DFT results

In2Ge2O6F (Fd-3m, #227) by r²SCAN+rVV10 -> lowest plasma energy ħω_p over all polarisations 1.83 eV, middle principal plasma frequency normalised by the highest 1, solar absorptance α_s (flat surface) 79 %, luminous transmittance in daylight (10 nm film) 98 %, −ε_1/ε_2 at 633 nm 0.00, reflectance (633 nm) 5 %